Y2Bi2Te3 (R-3m) by r²SCAN+rVV10 → formation energy from the elements -1.13 eV per atom
SbI3Cl6 (C2) by r²SCAN+D4 → calculated bandgap 1.37 eV
Ca2PbHfO6 (P21/c) by r²SCAN+rVV10 → volume per atom 13.0 Å³/atom
ReMnB (Fmmm) by DFT-r2SCAN → largest site-resolved magnetic moment 3.00 μ_B, μ_0M 0.00 T, magnitude of the spin polarisation of the Fermi-level density of states 0.0 %, lowest energy among non-FM spin configurations, referenced to FM -136 meV per magnetic atom
InGaSe3 (R3m) by r²SCAN+rVV10 → mass of selenium liberated in step 1 relative to initial sample mass 18.7 %
RaMg2Bi2 (P-3m1) by DFT-HSE06 → calculated bandgap 0.85 eV
BaPt(CN)4 (P4/mmm) by G0W0@HSE06 → minimum direct energy gap E_g from HSE06-based G₀W₀ 5.24 eV, E_g^dir − E_g (HSE06+G0W0) 0.01 eV
Ti2Co3Si (P63/mmc) by PBEsol+DMFT at 600 K with a fixed double counting → magnetic-ion contribution to the states at the poorer edge of the DMFT gap (0 if there is no gap or a wide band sets it) 0.0 %
AlGeTe (P-3m1) by DFT-HSE06 → calculated minimum direct band gap 1.25 eV
NaCaSbTe3 (Cm) by r²SCAN+rVV10 → volume per atom 31.9 Å³/atom
ScAu2 (I4/mmm) by DFT-r2SCAN → magnetization M 0.00 μB per atom
In2CrBr4 (Cmce) by r²SCAN+rVV10 → volume per atom 31.0 Å³/atom